formula & system & theory & remark & E(triplet) − E(singlet) [eV] \\
\hline
gaseous Ni(dmae)2 & name: bis(2-dimethylaminoethoxo)nickel & B2GP-PLYP-D3(BJ)//ωB97X-D3(BJ) & - & 0.22 \\
gaseous CoCp(CO)(SMe2) & name: carbonyl(cyclopentadienyl)(dimethyl sulfide)cobalt & PBE0-D3(BJ)//ωB97X-D3(BJ) & a ground state's spin is unsure & 0.15 \\
gaseous Mn(NH2)(CO)3 & name: amidotricarbonylmanganese & ωB97M-V//ωB97X-D3(BJ) & - & 0.39 \\